Computed values

r2SCAN meta-GGA run on isolated W atom dissolved in bond-switching-generated amorphous SiO₂ of standard density, for q = +1, averaged over cells with only the lowest-energy site of each counted (remark: this method missed its lab check; the glass is a bond-switching model) finished: minimum interatomic distance to W = 1.75 Å